DFT results

Q: What does RPBE-D3(0) on r2SCAN+rVV10 geometries give for one Ar atom on free-standing monolayer 1H-MoS2 with one Mo vacancy (remark: r2SCAN+rVV10 missed its lab check on the few such cases measured; partly strain, at r2SCAN+rVV10's lattice constant)?
A: The permeation transition-state energy relative to the gas phase is 4.47 eV.